Simulation summary

At the r²SCAN+SOC level, InAsF6(11-20) surface (R-3) (15.2 Å thick film) shows an electron affinity of 3.77 eV. At the r²SCAN+rVV10 level, a neutral C monovacancy (VC) in Y2FeZnC (yttrium iron zinc carbide) (P4/mmm) (30 atoms per supercell, pure elements as reference) (remark: doubtful: the cells may be in different spin or electronic states, so their differences needn't come from the stated change) shows a defect formation energy of 0.44 eV. According to DFT (r2SCAN), the (001) facet of Ti2Te (titanium telluride) (C2/m) (9.4 Å thick film) has a surface energy of 0.52 J/m2. According to DFT (r2SCAN), a neutral Li monovacancy (VLi) in ordered KNa0.5Li0.5Te (P-4m2) (48 atoms per supercell, pure elements as reference) has a defect formation energy of 2.58 eV. At the hybrid DFT (HSE06) level, a neutral Ge-on-As antisite defect (GeAs) (site 4 of 4) in a sheet of GeAs2 (germanium diarsenide) (48-site supercell) shows an electron affinity of 4.69 eV. According to hybrid DFT (HSE06), the (11-20) facet of WMo2CrN4 (tungsten molybdenum chromium nitride) (P-6m2) (7.0 Å thick film) (remark: doubtful: it includes the strain energy of another functional's geometry) has a surface energy of 2.54 J/m2. According to mBEEF, a neutral P vacancy (site 3 of 4) in Al5P4Sb (Cm) (50-atom cell) has a net spin moment of the cell of 0.997 μB and a largest spin moment on one atom of 0.082 μB. According to r²SCAN+SOC, PtAu5 intermetallic (Cmmm) has a volume of 17.0 Å³/atom. At the DFT-PBEsol level, a Co atom occupying a Rh lattice site (CoRh) in A15 Nb3Rh (substituted fraction x = 1/8) shows a density of states within about 0.4 eV of the Fermi level of 0.930 states/eV per atom. According to rMS-RPBEl, FeMnPtPd2Ni3 (Pm) has a density of states within about 0.4 eV of the Fermi level of 0.762 states/eV per atom, a spin polarisation near the Fermi level of -51.43 % and a largest spin moment on one atom of 3.779 μB. According to vdW-DF-C09, the (100) facet of Zr2TaSi2 (zirconium tantalum silicide) (P4/mbm) (6.8 Å thick film) (remark: doubtful: it includes the strain energy of another functional's geometry) has a surface energy of 3.04 J/m2. At the HSEsol level, fluorite neptunium dioxide shows a largest spin moment on one atom of 2.667 μB. According to hybrid DFT (HSE06), Ga substituting for Zn in ZnTiF6 (R-3) (1 in 4) has a calculated widest gap near the Fermi level of 5.560 eV, a calculated gap between filled and empty levels of 0.049 eV, a net spin moment of the cell of 1 μB and a largest spin moment on one atom of 0.267 μB. At the DFT-PBEsol level, a neutral O monovacancy (VO) in La2FeAlO6 (lanthanum iron aluminum oxide) (R-3) (40-site supercell) (remark: not the ground state) shows a net spin moment of the cell of 18 μB and a largest spin moment on one atom of 3.739 μB. According to hybrid DFT (HSE06), the (100) surface of BaMgAsF (P4/nmm) (6.5 Å film) has an electron affinity of 2.43 eV. According to MACE-MPA-0 (machine-learned potential), perovskite sodium iron trifluoride(100) surface (8.5 Å thick film) has a surface energy of 0.54 J/m2. At the hybrid DFT (HSE06) level, a neutral Nb-on-W antisite (next to 2 Nb and 6 W) in NbW5Mo2 (C2/m) (24-atom cell) shows a density of states within about 0.4 eV of the Fermi level of 0.340 states/eV per atom. At the DFT (r2SCAN) level, the (110) surface of RuIr8 (I4/mmm) (5.7 Å film) shows a mean distance to the nearest neighbour of 2.634 Å, a distance between the film's outermost nuclei of 3.650 Å and a shortest distance between two atoms of 2.623 Å. According to DFT (r2SCAN), the (001) surface of Al2VO5 (Cmcm) (14.3 Å film) has a mean distance to the nearest neighbour of 1.801 Å, a distance between the film's outermost nuclei of 12.64 Å and a shortest distance between two atoms of 1.672 Å. According to SevenNet-0+D3(BJ) (machine-learned potential), a 2D form of ordered In0.75Ga0.25Se0.5S0.5 (Pm) (number of layers: 1) has a cleavage energy of 0.28 J/m2. According to DFT (r2SCAN), the (10-10) surface of BaCu2In (P63/mmc) (7.8 Å film) has a surface energy of 0.90 J/m2. At the BEEF-vdW level, a neutral I monovacancy (VI) (site 1 of 2) in KBa2TlI6 (potassium barium thallium iodide) (R3) (30 atoms per supercell, pure elements as reference) (remark: doubtful: it includes the strain energy of another functional's geometry) shows a defect formation energy of 3.44 eV. At the TASK level, CrPd2Au6 intermetallic (C2/m) (remark: not the ground state) shows a net moment of 0.49 μB/atom. At the r²SCAN+rVV10 level, ordered Ge2BiTa0.5Nb0.5O6 (P1) (remark: doubtful: it includes the strain energy of another functional's geometry) shows an energy of mixing from Ge2BiNbO6 and Ge2BiTaO6 in the R3 structure of 1.822 meV/atom.